Calculated properties

Calculations on the reaction Zn-O + H2O → Zn-OH + H-O of one molecule with one Zn-O bond in ZnSnO3 (amorphous) (at one 2 Å bond chosen for a low-energy saddle point, where the Zn under attack has 4 O neighbours and the leaving O has 2 Zn and 1 Sn, its other bonds lying at 97° and 125° to this one) with r²SCAN on r²SCAN+rVV10 geometries (remark: barely checked against measurements; a learned potential made the glass; other bonds change too; probably about 0.2 eV too low, to judge by coupled cluster on molecules; the search is unsure in glasses with a metal; includes a lasting rearrangement of the glass) yield a transition-state energy (relative to the free gas and the empty glass) of 0.40 eV.
Calculations on the reaction Ga-O + H2 → Ga-H + H-O of one molecule with one Ga-O bond in amorphous Ga2O3 (at one 1.92 Å bond picked as typical, with the attacked Ga bonded to 5 O, and the leaving O to 3 Ga at angles of 113° and 115° to the bond) with PBE0-D3(BJ) on r²SCAN+rVV10 geometries (remark: barely checked against measurements; a learned potential made the glass; probably about 0.2 eV too low, to judge by coupled cluster on molecules; the search is unsure in glasses with a metal; reducing the cations instead may be far more favourable; a higher saddle may lie on the way) yield a transition-state energy (relative to the free gas and the empty glass) of 2.15 eV and an activation barrier (from the molecule's lowest state beside the bond) of 1.55 eV.
Calculations on the reaction Si-O + HCl → Si-Cl + H-O of one molecule with one Si-O bond in SiOCN (amorphous, 11 at% H, model formula Si40O40N18C10H14) (lowest value found among bonds of this type) with r²SCAN+rVV10 (remark: barely checked against measurements; the glass is a bond-switching model; probably about 0.2 eV too low, to judge by coupled cluster on molecules) yield a transition-state energy (relative to the free gas and the empty glass) of 0.35 eV.
Calculations on the reaction Si-O + H2S → Si-SH + H-O of one molecule with one Si-O bond in Si2N2O (amorphous) (at one Si–O–Si bridge of 120° chosen for a low-energy transition state and product, scissile bond 1.63 Å, 3 O and 1 N around the attacked Si, 2 Si around the leaving O) with r²SCAN+rVV10 (remark: barely checked against measurements; a learned potential made the glass; probably about 0.2 eV too low, to judge by coupled cluster on molecules; the attacked bond doesn't fully break) yield a transition-state energy (relative to the free gas and the empty glass) of 0.64 eV and an activation barrier (from the molecule's lowest state beside the bond) of 0.58 eV.